| formula | space group | system | functional | result |
|---|---|---|---|---|
| In2GeSiO7 | Cm | - | PBE0@PBE | calculated band gap 4.97 eV |
| ScVSe₂Te₂ | P6̄m2, #187 | antimony atom occupying a selenium lattice site, 1 in 8 | DFT (LDA) | density of states within about 0.4 eV of the Fermi level 0.742 states/eV per atom; net spin moment of the cell 0.000 μB; largest spin moment on one atom 0.000 μB |